Compound	Symmetry	Functional	Formation energy per atom [eV/atom]
Pb1 Pr1 Pt1	No. 216	PBEsol	-0.73
H3 O15 Ru3 S2	No. 160	r2SCAN+rVV10	-1.11
MgGeBi2	P-3m1	r2SCAN+rVV10	-0.07
Ge3Se7	Cc	r2SCAN	-0.28